First-principles data

Calculations on Ti2MoCu [P4/mmm] with PET-OMat-S (machine-learned potential) yield a shear modulus (VRH average) of 36.95 GPa, an E_Hill of 101.8 GPa, a stiffness matrix element C11 of 209.3 GPa, a stiffness matrix element C12 of 128.3 GPa, a stiffness matrix element C13 of 92.62 GPa and a stiffness matrix element C33 of 206.4 GPa. Calculations on monoclinic La2FeRuGe2 [P21/m, monoclinic] (superlattice period 2 + 2) with MACE-MPA-0 (machine-learned potential) yield a shear modulus (VRH average) of 33.29 GPa, an E_Hill of 81.63 GPa, a polycrystalline Poisson's ratio ν (Hill average) of 0.226, an isotropic aggregate V_P of 3.568 km/s, a S-wave velocity of the polycrystalline material of 2.123 km/s and a Debye temperature from elastic constants of 250.8 K.